{"compound": "CaAuAs", "space_group": "P6̄2m", "method": "HSE06", "remark": "doubtful", "density of states within about 0.2 eV of the Fermi level [states/eV per atom]": 0.023}
{"compound": "Co2Ru2GeSi", "space_group": "P4mm", "method": "WC", "density of states within about 0.2 eV of the Fermi level [states/eV per atom]": 1.110, "spin polarisation near the Fermi level [%]": -3.38, "largest spin moment on one atom [μB]": 0.968}